At the transition-state theory on r2SCAN+rVV10 level, the reaction [CH3O3S]* + Ru(EtCp)2 → EtCp* + [CH3O3S]Ru(EtCp) (Ru(EtCp)2 = bis(ethylcyclopentadienyl)ruthenium) at a full inhibitor layer of methanesulfonic acid (bound by MeSO3H + OH* → CH3SO3* + H2O; 3.4 per nm²) on amorphous SiO2 surface bearing 4.1 OH groups per nm² (1.45 nm² cell, gas at 10 Pa) (remark: not checked against measurements; from a constrained structure, not a true saddle; one patch of a glass that a learned potential made; the constraint may raise the top; the slab has a lower form; with estimated vibrations) shows a base-10 logarithm of the per-site net rate in s⁻¹ at 150 °C, assuming no competing reactions of -39.6, a base-10 logarithm of the per-site net rate in s⁻¹ at 250 °C, assuming no competing reactions of -32.7 and a base-10 logarithm of the per-site net rate in s⁻¹ at 350 °C, assuming no competing reactions of -27.9.
According to transition-state theory on optB88-vdW//r2SCAN+rVV10, the reaction N-H* + MoOCl4 → N-MoOCl3* + HCl on AlN(0001), with NH2 on three in four of the top Al atoms and NH3 on the rest (1.00 nm² cell, gas at 10 Pa) (remark: r2SCAN+rVV10 missed its lab check on sticking probabilities; an electron probably moves on adsorption; other bonds change too; the adsorbed by-product has given its proton to another atom; the adsorbed molecule is an ion; the polar slab has an unscreened field) has a base-10 logarithm of the per-site net rate in s⁻¹ at 150 °C, assuming no competing reactions of 0.7, a base-10 logarithm of the per-site net rate in s⁻¹ at 250 °C, assuming no competing reactions of 0.3, a base-10 logarithm of the per-site net rate in s⁻¹ at 350 °C, assuming no competing reactions of 0.1 and a base-10 logarithm of the per-site net rate in s⁻¹ at 450 °C, assuming no competing reactions of 0.0.
At the transition-state theory on optB88-vdW//r2SCAN+rVV10 level, the reaction [C2H3O2]* + MoCp2H2 → H* + [C2H3O2]MoH(C5H5)2* (MoCp2H2 = bis(cyclopentadienyl)dihydridomolybdenum) at a full inhibitor layer of acetic acid (bound by AcOH → C2H3O2* + ½ H2; 5.6 per nm²), less one molecule per cell, on bare TiN(100) surface (1.78 nm² cell, gas at 10 Pa) (remark: not checked against measurements; a spectator ligand has slipped on or left its metal; from a constrained structure, not a true saddle; the constraint may raise the top; the product can fall back, so it assumes a further step that takes 1 s; with estimated vibrations) shows a base-10 logarithm of the per-site net rate in s⁻¹ at 150 °C, assuming no competing reactions of -29.6, a base-10 logarithm of the per-site net rate in s⁻¹ at 250 °C, assuming no competing reactions of -25.3 and a base-10 logarithm of the per-site net rate in s⁻¹ at 350 °C, assuming no competing reactions of -23.4.
According to transition-state theory on HSE06-D3(BJ)//r2SCAN+rVV10, the reaction Ru(tmm)(CO)3 → Ru(tmm)(CO)2* + CO (Ru(tmm)(CO)3 = tricarbonyl(trimethylenemethane)ruthenium) at a full inhibitor layer of aniline (bound by aniline + OH* → C6H6N* + H2O; 2.7 per nm²) on amorphous TiO2 surface bearing 4.1 OH groups per nm² (1.46 nm² cell, gas at 10 Pa) (remark: not checked against measurements; from a constrained structure, not a true saddle; one patch of a glass that a learned potential made; with estimated vibrations) has a base-10 logarithm of the per-site net rate in s⁻¹ at 150 °C, assuming no competing reactions of -12.8, a base-10 logarithm of the per-site net rate in s⁻¹ at 250 °C, assuming no competing reactions of -10.5 and a base-10 logarithm of the per-site net rate in s⁻¹ at 350 °C, assuming no competing reactions of -8.9.
According to transition-state theory on rev-vdW-DF2//r2SCAN+rVV10, the reaction [C4H9S]* + MoO2Cl2 → Cl* + [C4H9S]MoO2Cl at a full inhibitor layer of butanethiol (bound by BuSH → C4H9S* + ½ H2; 5.4 per nm²), less one molecule per cell, on Pt(111) (clean surface) (1.67 nm² cell, gas at 10 Pa) (remark: not checked against measurements; from a constrained structure, not a true saddle; the adsorbed precursor is ionized, so this holds only at about one per cell; the products lie above the transition state; the separated products may be too high; the top may be a constrained point on the way into the layer; with estimated vibrations) has a base-10 logarithm of the per-site net rate in s⁻¹ at 250 °C, assuming no competing reactions of -7.0, a base-10 logarithm of the per-site net rate in s⁻¹ at 400 °C, assuming no competing reactions of -4.2 and a base-10 logarithm of the per-site net rate in s⁻¹ at 550 °C, assuming no competing reactions of -2.5.
At the transition-state theory on HSE06-D3(BJ)//r2SCAN+rVV10 level, the reaction PH2(tBu) → PH2* + tBu* (PH2(tBu) = (tert-butyl)phosphine) on bare Si(100) slab with buckled Si–Si dimers in p(2×2) periodicity (1.18 nm² cell, gas at 10 Pa) (remark: r2SCAN+rVV10 missed its lab check on sticking probabilities; a higher saddle may lie on the way; a lower path may exist; with estimated vibrations) shows a base-10 logarithm of the per-site net rate in s⁻¹ at 150 °C, assuming no competing reactions of -7.9, a base-10 logarithm of the per-site net rate in s⁻¹ at 250 °C, assuming no competing reactions of -3.9, a base-10 logarithm of the per-site net rate in s⁻¹ at 350 °C, assuming no competing reactions of -1.2 and a base-10 logarithm of the per-site net rate in s⁻¹ at 450 °C, assuming no competing reactions of 0.5.
At the transition-state theory on rev-vdW-DF2//r2SCAN+rVV10 level, the reaction N-H* + B2H6 → N-B2H5* + H2 on amorphous Si2N2O with 1.7 NH2, 3.4 OH and 3.4 NH per nm² (1.18 nm² cell, gas at 10 Pa) (remark: this method missed its lab check on sticking probabilities; a lower path may exist; its edge-sharing tetrahedra may be unusually reactive; one patch of a glass that a learned potential made; other bonds change too; the slab has a lower form; with estimated vibrations) shows a base-10 logarithm of the per-site net rate in s⁻¹ at 150 °C, assuming no competing reactions of -9.1, a base-10 logarithm of the per-site net rate in s⁻¹ at 250 °C, assuming no competing reactions of -7.2, a base-10 logarithm of the per-site net rate in s⁻¹ at 350 °C, assuming no competing reactions of -5.9 and a base-10 logarithm of the per-site net rate in s⁻¹ at 450 °C, assuming no competing reactions of -4.9.
According to transition-state theory on r2SCAN+rVV10, the reaction O-H* + Hf(OtBu)4 → O-Hf(OtBu)3* + tBuOH (Hf(OtBu)4 = tetrakis(tert-butoxo)hafnium) at a full inhibitor layer of trimethoxy(propyl)silane (bound by Si(nPr)(OMe)3 + H* → SiC5H13O2* + CH4O; 2.5 per nm²), less one molecule per cell, on amorphous HfO2 with 6.7 OH per nm² (1.19 nm² cell, gas at 10 Pa) (remark: not checked against measurements; crowded by its periodic images; from a constrained structure, not a true saddle; one patch of a glass that a learned potential made; the top may be a constrained point on the way into the layer; with estimated vibrations) has a base-10 logarithm of the per-site net rate in s⁻¹ at 150 °C, assuming no competing reactions of -8.6, a base-10 logarithm of the per-site net rate in s⁻¹ at 250 °C, assuming no competing reactions of -8.5 and a base-10 logarithm of the per-site net rate in s⁻¹ at 350 °C, assuming no competing reactions of -8.5.